Calculated properties

r2SCAN run on orthorhombic Ba4MgZnBi4 in I222, no. 23 finished: mixing enthalpy with respect to Ibam Ba2MgBi2 and Ibam Ba2ZnBi2 = 5.124 meV per atom